Simulation summary

## RuCp2 adsorbed on GaAs(100)-(2×2), ending in As-S pairs, coverage 0.78 per nm², intact
r2SCAN+rVV10 results
min. nonbonded d(Ru···As), Ru in adsorbate, As in surface: 4.06 Å
maximum adsorption-induced Ru–C bond length change: 0.017 Å